Simulation summary

* CaCo4O8 (space group C2/m): r2SCAN+U calculated density 4.49 g/cc, energy above the convex hull of competing phases 38 meV per atom
* NbNi6Te2 (space group I-4m2): DFT (r2SCAN) calculated density 8.25 g/cc, energy above the convex hull of competing phases 131 meV per atom, cohesive energy of the solid 4.42 eV per atom, density of states at the Fermi level 0.52 per eV per atom
* Pd13Te2 (space group P-1): DFT (r2SCAN) calculated density 11.44 g/cc, energy above the convex hull of competing phases 19 meV per atom, cohesive energy of the solid 4.00 eV per atom, density of states at the Fermi level 0.66 per eV per atom
* β-SrCN2: DFT (r2SCAN) calculated density 3.08 g/cc, energy above the convex hull of competing phases -415 meV per atom, cohesive energy of the solid 5.73 eV per atom
* infinite-layer CaCuO2: DFT (r2SCAN) calculated density 4.84 g/cc, energy above the convex hull of competing phases 8 meV per atom, cohesive energy of the solid 4.92 eV per atom
* CrAsO4 (space group Pnma): r2SCAN+rVV10 calculated density 4.79 g/cc, energy above the convex hull of competing phases 38 meV per atom, cohesive energy of the solid 4.86 eV per atom
* Zr2TcRh (space group Fm-3m): DFT (r2SCAN) calculated density 9.06 g/cc, energy above the convex hull of competing phases 27 meV per atom, cohesive energy of the solid 6.47 eV per atom, density of states at the Fermi level 0.46 per eV per atom
* YZr2N2 (space group Immm): DFT (r2SCAN) calculated density 6.23 g/cc, energy above the convex hull of competing phases 47 meV per atom, cohesive energy of the solid 6.58 eV per atom, density of states at the Fermi level 0.47 per eV per atom
* InB3O6 (space group P6_3mc): DFT (r2SCAN) calculated density 3.28 g/cc, energy above the convex hull of competing phases 163 meV per atom, cohesive energy of the solid 6.05 eV per atom
* Th5Tc3 (space group P63/mcm): DFT (PBEsol) calculated density 12.46 g/cc, energy above the convex hull of competing phases 13 meV per atom, density of states at the Fermi level 0.91 per eV per atom
* rock-salt CaO, non-spin-polarized: r2SCAN+rVV10 calculated density 3.41 g/cc, cohesive energy of the solid 5.81 eV per atom [observed: CaO (Fm-3m): cohesive energy = 254 kcal/mol (six-coordinate structure); CaO (cubic, Fm-3m): density = 3.4 g/cm³ (293 K)]
* Mg2CoTa2O8 (space group C2/c): r2SCAN+U calculated density 6.18 g/cc, energy above the convex hull of competing phases 44 meV per atom
* orthorhombic Y2W3O12 (space group Pbcn): r2SCAN+U calculated density 4.26 g/cc, energy above the convex hull of competing phases 20 meV per atom [observed: density = 4.4 g/cm³]
* HfB (space group Cmcm): DFT (r2SCAN) calculated density 12.18 g/cc, cohesive energy of the solid 7.05 eV per atom, density of states at the Fermi level 0.393 per eV per atom [observed: HfB (cubic, Fm-3m): density = 12.8 g/cm³ (theoretical density)]
* HfZr2N (space group Cmc2_1): r2SCAN+rVV10 calculated density 8.77 g/cc, energy above the convex hull of competing phases 18 meV per atom, cohesive energy of the solid 6.93 eV per atom, density of states at the Fermi level 0.61 per eV per atom
* Ca3ZnO4 (space group P4/mmm): r2SCAN+rVV10 calculated density 4.08 g/cc, energy above the convex hull of competing phases 77 meV per atom, cohesive energy of the solid 5.26 eV per atom